With r2SCAN+rVV10, we obtain for the reaction Si-Si + HBr → Si-Br + H-Si of one molecule with one Si-Si bond in non-crystalline SiOₓ of composition x = 1.75 (Si$_{40}$O$_{70}$ cell) (at one 2.37 Å bond picked for a low transition state, with the attacked Si bonded to 3 O and 1 Si, and the leaving Si to 3 O and 1 Si at angles of 107°, 110° and 112° to the bond, before the molecule comes) (remark: the glass is a bond-switching model) a net atomic charge on the attacked Si (Bader) of 2.45 e and an atoms-in-molecules (AIM) net charge of the leaving silicon of 2.54 e.
Calculations on the reaction Si-O + HCl → Si-Cl + H-O of one molecule with one Si-O bond in non-crystalline Si$_4$O$_5$N$_2$ (at one 1.64 Å bond picked for a low transition state and for a low product, with the attacked Si bonded to 3 O and 1 N, and the leaving O to 2 Si at an angle of 94° to the bond, in the product) with r2SCAN+rVV10 (remark: a learned potential made the glass) yield a net atomic charge on the attacked Si (Bader) of 3.14 e, an atoms-in-molecules (AIM) net charge of the leaving oxygen of -1.49 e, a partial charge (Bader) on the molecule's Cl of -0.75 e and an AIM charge on the hydrogen atom being transferred of 0.67 e.
Calculations on the reaction Si-CH3 + H2S → Si-SH + CH4 of one molecule with one Si-CH3 bond in organosilicate glass (SiCOH) with one methyl group to each Si (modelled as Si22C22O33H66) (at one 1.85 Å bond picked as typical, with the attacked Si bonded to 3 O and 1 C, and the leaving C to 3 H and 1 Si at angles of 110°, 111° and 112° to the bond, at the transition state) with r2SCAN+rVV10 (remark: the glass is a bond-switching model) yield a net atomic charge on the attacked Si (Bader) of 3.15 e, an atoms-in-molecules (AIM) net charge of the leaving carbon of -0.48 e, a partial charge (Bader) on the molecule's S of -0.49 e and an AIM charge on the hydrogen atom being transferred of 0.06 e.
With r2SCAN+rVV10, we obtain for the reaction Si-O + NH3 → Si-NH2 + H-O of one molecule with one Si-O bond in amorphous SiOₓ with x = 1.5 (modelled as Si44O66) (at one 1.63 Å bond picked as typical, with the attacked Si bonded to 4 O, and the leaving O to 2 Si at an angle of 156° to the bond, in the product) (remark: the glass is a bond-switching model) a net atomic charge on the attacked Si (Bader) of 3.23 e, an atoms-in-molecules (AIM) net charge of the leaving oxygen of -1.50 e, a partial charge (Bader) on the molecule's N of -1.65 e and an AIM charge on the hydrogen atom being transferred of 0.65 e.
With r2SCAN+rVV10, we obtain for the reaction Si-O + H2S → Si-SH + H-O of one molecule with one Si-O bond in glassy phosphosilicate network of composition Si$_{32}$P$_4$O$_{74}$ with 0.125 P atoms per Si (at one 1.62 Å bond picked as typical, with the attacked Si bonded to 4 O, and the leaving O to 2 Si at an angle of 141° to the bond, in the product) (remark: the glass is a bond-switching model; other bonds change too) a net atomic charge on the attacked Si (Bader) of 3.13 e, an atoms-in-molecules (AIM) net charge of the leaving oxygen of -1.51 e, a partial charge (Bader) on the molecule's S of -0.59 e and an AIM charge on the hydrogen atom being transferred of 0.70 e.
With r2SCAN+rVV10, we obtain for the reaction Si-C + HBr → Si-Br + H-C of one molecule with one Si-C bond in amorphous SiOCN with 11% H (modelled as Si40O40N18C10H14) (at one 1.98 Å bond picked for a low transition state and for a low product, with the attacked Si bonded to 2 O, 1 N and 1 C, and the leaving C to 2 H and 2 Si at angles of 97°, 109° and 140° to the bond, before the molecule comes) (remark: the glass is a bond-switching model) a net atomic charge on the attacked Si (Bader) of 3.04 e and an atoms-in-molecules (AIM) net charge of the leaving carbon of -1.33 e.
Calculations on the reaction Si-O + HCl → Si-Cl + H-O of one molecule with one Si-O bond in non-crystalline Hf$_2$Si$_2$O$_5$N$_2$ (at one 1.6 Å bond picked for a low transition state and for a low product, with the attacked Si bonded to 3 O and 1 N, and the leaving O to 1 Si and 1 Hf at an angle of 137° to the bond, in the product) with r2SCAN+rVV10 (remark: a learned potential made the glass; other bonds change too; the attacked bond doesn't fully break) yield a net atomic charge on the attacked Si (Bader) of 3.15 e, an atoms-in-molecules (AIM) net charge of the leaving oxygen of -1.42 e, a partial charge (Bader) on the molecule's Cl of -0.73 e and an AIM charge on the hydrogen atom being transferred of 0.66 e.
With r2SCAN+rVV10, we obtain for the reaction Si-H + HCl → Si-Cl + H2 of one molecule with one Si-H bond in hydrogenated amorphous silicon carbonitride (SiCN:H) with 21% H (modelled as Si46N32C26H28) (at one 1.5 Å bond picked as typical, with the attacked Si bonded to H at 1.50, C at 1.78, C at 1.82 and C at 1.97 Å, and the leaving H to 1 Si, before the molecule comes) (remark: the glass is a bond-switching model) a net atomic charge on the attacked Si (Bader) of 2.76 e and an atoms-in-molecules (AIM) net charge of the leaving hydrogen of -0.67 e.